First-principles data

Q: What does r2SCAN+rVV10 give for a Cl atom (bonded to Hf; one of 4 alike) of intact adsorbed HfCl4 on Si(111) slab with every first-layer Si terminated by a single OH (coverage 0.87 per nm²) (remark: an idealized termination)?
A: The r(Cl-Hf) is 2.34 angstrom and the z − z(top heavy atom of the adsorbate-free surface) is 2.8 angstrom.